DFT results

| Compound | System | Functional | Remark | Result |
|---|---|---|---|---|
| Pca2_1 HfO₂ (001) slab in vacuum (2 cation layers) | P along c, adsorption of 1 OH⁻ on the P+ surface and 1 H⁺ on the P− surface per 26 Å² | r2SCAN+rVV10 | not checked against measurements; sensitive to the arrangement of H | vacuum level at the polarization's positive face minus that at its negative face 0.31 eV |
| Pca2_1 ZrO₂ (111) slab in vacuum (5 cation layers) | P along c, adsorption of 1 OH⁻ on the P+ surface and 1 H⁺ on the P− surface per 46 Å² | r2SCAN+rVV10 | not checked against measurements; sensitive to the arrangement of H | vacuum level at the polarization's positive face minus that at its negative face 0.38 eV; change in ionisation energy from the bare film (from the bulk band edge, mean of both faces) -0.78 eV |